Cd3ZnSn4As8 in P-4, (102) surface by r²SCAN+rVV10 => E$_{surf}$ 0.73 J/m²
InAl$_3$N$_4$ in P$\bar{4}$3m, no. 215, temperature: 300 by DFT-HSE06 => HSE06 BTE lattice thermal conductivity κ$_L$ in the best-conducting direction at 300 K 103.14 W m-1 K-1, directionally averaged lattice thermal conductivity κ$_L$ of the isotopically pure crystal at 300 K from the HSE06 phonon BTE 103.69 W m-1 K-1, relative contribution of four-phonon processes to the scattering of heat-carrying modes at 300 K, from the Boltzmann transport equation with HSE06 2.0 %, κ-weighted median phonon MFP (HSE06, BTE, 300 K) 249.8 nm, κ$_{ph}$(300 K) along a from HSE06 Boltzmann transport calculations 103.14 W m-1 K-1, κ$_{lat}$ along the b axis at 300 K from the phonon Boltzmann equation in HSE06 103.14 W m-1 K-1
VWCl$_6$ in P$\bar{3}$1m, no. 162 by r²SCAN+U+rVV10 => mass per unit volume 3.77 g/cm³, energy relative to competing phases 54 meV per atom
HfNiGe in F-43m, (331) surface, no spin by DFT-r2SCAN (remark: may be polar) => E$_{surf}$ 2.41 J/m²
BeAlRhSe$_4$ in Imma, no. 74 by DFT-r2SCAN => total magnetic moment per atom 0.00 Bohr magnetons per atom
Ca2Cu3O5 in Cmmm by r²SCAN+U => bulk elastic modulus 127 GPa
pyrochlore Bi$_2$Ir$_2$O$_7$ by DFT-r2SCAN => shear modulus G 90 GPa, E-modulus 235 GPa
V4WO9 in P-1 by r²SCAN+U => shear modulus G 57 GPa, E-modulus 147 GPa
CdZnO$_2$ in P3m1, no. 156 by DFT-r2SCAN => mass per unit volume 6.26 g/cm³, energy relative to competing phases 92 meV per atom, cohesive energy per atom 3.41 eV atom⁻¹
BiAsSe$_3$(201) surface in Pnma, no. 62 by r²SCAN+rVV10 (remark: may be polar) => E$_{surf}$ 0.33 J/m²
ZnTe$_2$(201) surface in Pa$\bar{3}$, no. 205 by r²SCAN+rVV10 => E$_{surf}$ 0.38 J/m²
RbGdTi2O6 in Cmc21 by DFT-HSE06 => atomic volume 12.8 Å³/atom